Task: estimate the LAK on r²SCAN geometries result for an O atom (bonded to 1 In, 1 Ga and 1 Zn; 3.68 Å from the defect) at interstitial H (charge -1; as H on metal; nearest metals Zn at 1.7 Å, In at 2.2 Å, In at 2.2 Å, Ga at 2.9 Å and In at 3.3 Å) in amorphous InGaZnO4 of low density (4.75 g/cm³) (remark: such values missed their lab check; a learned potential made the glass; usually not the lowest form at this charge; includes a lasting rearrangement of the glass).
Answer: NQCC C_Q for ¹⁷O 5.19 MHz